{"compound": "hydrogenated amorphous silicon carbonitride (SiCN:H) with 39% H (modelled as Si36N22C28H54)", "system": "reaction Si-H + NH3 → Si-NH2 + H2 of one molecule with one Si-H bond, at the bond with the lowest transition state found", "method": "r²SCAN on r²SCAN+rVV10 geometries", "remark": "barely checked against measurements; the glass is a bond-switching model; probably about 0.2 eV too low, to judge by coupled cluster on molecules", "E_a (from the molecule's lowest state next to the bond) [eV]": 1.32}
{"compound": "a-Al2O3 with an OH site density of 7.2 sites/nm²", "system": "reaction O-H* + Hf(MeCp)2Me(OMe) → O-Hf(MeCp)2(OMe)* + CH4 (Hf(MeCp)2Me(OMe) = methoxo(methyl)bis(methylcyclopentadienyl)hafnium), 2.22 nm² periodic slab model", "method": "ωB97M-V//r²SCAN+rVV10", "remark": "r2SCAN+rVV10 missed its lab check on barriers; includes a rearrangement of the surface; one patch of a glass that a learned potential made; the slab has a lower form", "activation barrier from the adsorbed state [eV]": 0.82}